Crystal	Symmetry	System	Functional	Remark	¹⁷O hyperfine coupling (Axx + Ayy + Azz)/3 [MHz]	¹⁷O anisotropic hfi parameter (A∥ − a)/2 [MHz]
HfZrO4	Pc	Mg on Hf's site next to Sr on Hf's site, polar orthorhombic phase, Hf and Zr in alternate (001) planes, charge -1, spin 1/2, about C1 symmetry, nucleus: O with 1 O at 1.33 Å, 1 Mg at 2.13 Å and 1 Zr at 2.27 Å, with the most spin	r²SCAN on HSE06 geometries	this charge is never the stable one; in a test radical the isotropic part was over 25% off the all-electron value	-55.2	-73.3